Calculations on a TaN(001)/amorphous Al₂O₃/TaN(001) MIM structure (interface number 2) with HSE (remark: one small model of the interface; this method failed its lab check on electron barriers) yield a hole barrier from the Fermi level to the oxide's VBM of 4.52 eV.
With HSE, we obtain for a stack of monoclinic HfO2(010) between Mo(110) electrodes with 5.6 more O per nm² (interface number 1) (remark: one small model of the interface; this method failed its lab check on electron barriers) a hole barrier from the Fermi level to the oxide's VBM of 3.96 eV.
Calculations on a Ti₃AlC(001)/amorphous HfO₂/Ti₃AlC(001) MIM structure (interface number 2) with GGA-PBEsol (remark: one small model of the interface; the same calculation in HSE06 failed its lab check on electron barriers) yield a hole barrier from the Fermi level to the oxide's VBM of 3.40 eV.
With HSE, we obtain for a stack of monoclinic HfO2(010) between TiN(001) electrodes with 3.7 more O per nm² (interface number 2) (remark: one small model of the interface; this method failed its lab check on electron barriers) a hole barrier from the Fermi level to the oxide's VBM of 3.72 eV.
Calculations on a stack of orthorhombic Hf0.5Zr0.5O2 between TiN(111) electrodes with 5.6 more O per nm² (interface number 1) with GGA-PBEsol (remark: one small model of the interface; the same calculation in HSE06 failed its lab check on electron barriers) yield a hole barrier from the Fermi level to the oxide's VBM of 3.78 eV.
Calculations on a stack of amorphous SiO2 between Ru(0001) electrodes with 1.1 more O per nm² (interface 2) with r²SCAN (remark: one small model of the interface; the same calculation in HSE06 failed its lab check on electron barriers) yield a hole barrier from the Fermi level to the oxide's VBM of 3.38 eV.
Calculations on a TiN(001)/amorphous Al₂O₃/TiN(001) MIM structure (interface number 2) with HSE (remark: one small model of the interface; this method failed its lab check on electron barriers) yield a hole barrier from the Fermi level to the oxide's VBM of 4.49 eV.
With GGA-PBEsol, we obtain for a TiN(001)/amorphous Ta₂O₅/TiN(001) MIM structure (interface number 1) (remark: one small model of the interface; the same calculation in HSE06 failed its lab check on electron barriers) a hole barrier from the Fermi level to the oxide's VBM of 2.92 eV.
With LAK, we obtain for a W(110)/a-HfO₂/W(110) MIM stack with an additional O areal density of 6.2 nm⁻² (interface number 1) (remark: one small model of the interface; the same calculation in HSE06 failed its lab check on electron barriers) a hole barrier from the Fermi level to the oxide's VBM of 3.47 eV.